Simulation summary

Calculations on a full inhibitor layer of acetic acid (bound by AcOH + OH* → C2H3O2* + H2O) on amorphous WO3 with 4.1 OH per nm² (a model of tungsten's native oxide) (1.46 nm² cell, 3.4 molecules per nm²) with r²SCAN+rVV10 (remark: another form might fill its gaps; one patch of a glass that a learned potential made) yield a ⟨d(O–W)⟩ for bonds to the surface of 1.91 Å, a Bader charge of the largest adsorbed moiety of a molecule, averaged over the molecules of -0.52 e and a supercell dipole moment change from the uninhibited surface, positive when the positive end points to the vacuum of 0.21 e Å. Calculations on a full inhibitor layer of isopropanol (bound by iPrOH → C3H7O* + ½ H2) on clean W(110) (surface cell area 1.48 nm², 4.0 molecules nm⁻²) with r²SCAN+rVV10 yield a ⟨d(O–W)⟩ for bonds to the surface of 2.20 Å, a Bader charge of the largest adsorbed moiety of a molecule, averaged over the molecules of -0.70 e and a supercell dipole moment change from the uninhibited surface, positive when the positive end points to the vacuum of 1.78 e Å.